First-principles data

We ran r2SCAN+rVV10 with HSE06 band edges on the Rh(100)/AlInAs2(100) [zincblende (110)] interface, lattice match 2 (remark: this method failed a lab check: a barrier's change between two metals on one substrate) and found that its n-type SBH is 0.958 eV and its p-type SBH is 0.440 eV.
We ran r2SCAN+rVV10 with HSE06 band edges on the Ta(100)/Sr3SiO5(101) interface (remark: this method failed a lab check: a barrier's change between two metals on one substrate) and found that its n-type SBH is 1.32 eV and its p-type SBH is 4.29 eV.
We ran r2SCAN+rVV10 with HSE06 band edges on the In(101)/HfO2(001) (tetragonal zirconia structure) interface and found that its n-type SBH is 1.32 eV.
When Sr3Ti2O7(001)/CaP(10-10) is calculated with r2SCAN+rVV10, the work per unit area to separate the interface into two free surfaces is 0.841 J m⁻², the smallest cross-interface atomic separation is 2.36 Å and the dipole-induced potential shift at the interface is -1.68 eV.
We ran r2SCAN+rVV10 with HSE06 band edges on the Ta2B(101)/Sr2Ta2O7(010) interface (remark: this method failed a lab check: a barrier's change between two metals on one substrate) and found that its n-type SBH is 0.0184 eV and its p-type SBH is 4.34 eV.
When Lu3Mo on amorphous ZrO2 is calculated with r²SCAN (remark: a learned potential made the glass), the workfunction of the detached gate metal is 3.21 eV and the rigid work of separation is 4.41 J m⁻².
When GaAuCa (Pnma) is calculated with r²SCAN, the magnetic moment per atom is 0.00 μB per atom.
We ran r2SCAN+rVV10 with HSE06 band edges on P63/mmc BN(0001) on Immm CsO(010), fit 2 and found that its valence band offset ΔEv (positive if lower in CsO) is -2.90 eV and its conduction band offset ΔEc (positive if lower in CsO) is -0.608 eV.
When Tl on Si(001) is calculated with r2SCAN with HSE06 band edges, the n-type SBH is 0.662 eV and the p-type SBH is 0.457 eV.
We ran r2SCAN+rVV10 on Pm-3m NdCd(110) on Ibam Ba2ZnAs2(010) and found that its smallest cross-interface atomic separation is 3.01 Å and its dipole-induced potential shift at the interface is 1.42 eV.
We ran a dielectric-dependent hybrid + spin-orbit coupling on the junction between SrZrO3 and SrxCa1−xZrO3 (x = 0.5), strained to NdScO3 (001) (remark: this method failed a lab check: barrier for electrons) and found that its conduction band offset ΔEc (positive if lower in SrZrO3) is 0.123 eV.
We ran r2SCAN+rVV10 on the RuAl(110)/KCl(001) (rock salt type) interface (remark: this method failed a lab check: a work of adhesion's change between two substrates) and found that its reversible work per unit area to separate the interface into two free surfaces is 0.440 J m⁻², its work of adhesion (capped at twice the metal surface energy) is 0.443 J m⁻² and its equilibrium wetting angle θeq is 147 deg.
We ran r2SCAN+rVV10 on ScAlN2(010) [wurtzite (10-10)]/CaCO3(10-14), lattice match 2 and found that its work per unit area to separate the interface into two free surfaces is 1.82 J m⁻², its smallest cross-interface atomic separation is 2.17 Å and its dipole-induced potential shift at the interface is -1.23 eV.
We ran r2SCAN+rVV10 on NaH(100)/CaIn2P2(0001) and found that its work per unit area to separate the interface into two free surfaces is 0.746 J m⁻², its smallest cross-interface atomic separation is 1.82 Å and its dipole-induced potential shift at the interface is -2.15 eV.
When lead metaantimonate (PbSb2O6) (P-31m) is calculated with r²SCAN, the crystal density is 6.85 g/cm^3, the formation energy ΔEcp relative to the most competing phases is -82 meV atom⁻¹ and the E_coh per atom is 4.32 eV per atom.
When BaHBr(001)/CuNbO3(110) is calculated with r2SCAN+rVV10, the work per unit area to separate the interface into two free surfaces is 0.683 J m⁻², the smallest cross-interface atomic separation is 2.57 Å and the dipole-induced potential shift at the interface is -0.469 eV.
When Ba3SiO5(001)/Y3TaO7(010), lattice match 2 is calculated with r2SCAN+rVV10, the work per unit area to separate the interface into two free surfaces is 1.90 J m⁻², the smallest cross-interface atomic separation is 2.24 Å and the dipole-induced potential shift at the interface is -3.17 eV.
When P42/mnm GeO2(110) on P63/mmc MoS2(0001) is calculated with r2SCAN+rVV10 with HSE06 band edges, the valence band offset ΔEv (positive if lower in MoS2) is -3.75 eV and the conduction band offset ΔEc (positive if lower in MoS2) is -1.45 eV.
When P63mc CdBr2(0001) [4H polytype] on P63/mmc MoSe2(0001) is calculated with r2SCAN+rVV10, the work per unit area to separate the interface into two free surfaces is 0.244 J m⁻², the smallest cross-interface atomic separation is 3.64 Å and the dipole-induced potential shift at the interface is -0.0517 eV.
We ran r2SCAN+rVV10 on the Sn(100)/C-terminated WC(0001) (tungsten carbide type) interface and found that its reversible work per unit area to separate the interface into two free surfaces is 2.98 J m⁻², its work of adhesion (capped at twice the metal surface energy) is 1.19 J m⁻², its equilibrium wetting angle θeq is 0 deg and its separation between the metal and substrate slabs is 1.81 Å.
We ran r2SCAN+rVV10 with HSE06 band edges on the Ag(111)/LaBO3(011) interface (remark: this method failed a lab check: a barrier's change between two metals on one substrate) and found that its n-type SBH is 3.84 eV and its p-type SBH is 2.90 eV.
When In(101)/Cs(110), lattice match 2 is calculated with r2SCAN+rVV10, the work per unit area to separate the interface into two free surfaces is 0.669 J m⁻², the smallest cross-interface atomic separation is 3.53 Å and the ΔΦ (In relative to Cs) is 1.83 eV.
When BaNbO3(100)/BaMoO3(100) is calculated with r2SCAN+rVV10, the work per unit area to separate the interface into two free surfaces is 3.20 J m⁻², the smallest cross-interface atomic separation is 2.07 Å and the ΔΦ (BaNbO3 relative to BaMoO3) is -0.805 eV.
When La0.5Bi0.5InO3/KTaO3 on SrSnO3(001) is calculated with a dielectric-dependent hybrid + spin-orbit coupling, the valence band offset ΔEv (positive if lower in KTaO3) is 0.685 eV, the calculated bandgap of La0.5Bi0.5InO3 is 4.02 eV and the calculated bandgap of KTaO3 is 3.66 eV.
We ran r2SCAN+rVV10 on NbSe3(10-1)/Ba2ZnBi2(110) (remark: this method failed a lab check: work of separation) and found that its work per unit area to separate the interface into two free surfaces is 0.668 J m⁻².
We ran r2SCAN+rVV10 with HSE06 band edges on the Rb2Se(111)/Si(110) interface, lattice match 3 and found that its valence band offset ΔEv (positive if lower in Si) is 0.154 eV and its conduction band offset ΔEc (positive if lower in Si) is 1.67 eV.
We ran r2SCAN+rVV10 with HSE06 band edges on the Si3Ge(112) [diamond structure (110)]/YF3(010) interface and found that its valence band offset ΔEv (positive if lower in YF3) is 6.41 eV and its conduction band offset ΔEc (positive if lower in YF3) is -3.08 eV.
We ran r²SCAN on MnYSi (P4/nmm) and found that its shear modulus μ is 66 GPa and its E is 157 GPa.
When the BaZnOS(110)/RbIO3(11-20) interface is calculated with r2SCAN+rVV10 with HSE06 band edges, the valence band offset ΔEv (positive if lower in RbIO3) is 1.59 eV and the conduction band offset ΔEc (positive if lower in RbIO3) is 1.38 eV.
We ran r2SCAN+rVV10 with HSE06 band edges on the YMg(111)/CaIn2P2(0001) interface (remark: this method failed a lab check: a barrier's change between two metals on one substrate) and found that its n-type SBH is 0.968 eV and its p-type SBH is 0.174 eV.
We ran r2SCAN+rVV10 on TiSi2(010) [Cmcm]/ThGe(100) and found that its work per unit area to separate the interface into two free surfaces is 2.15 J m⁻², its smallest cross-interface atomic separation is 2.40 Å and its ΔΦ (TiSi2 relative to ThGe) is 0.400 eV.
When BL NiTe2 is calculated with r2SCAN+rVV10 (remark: this method failed a lab check: work of separation), the energy per unit area required to separate the layers is 0.573 J m⁻².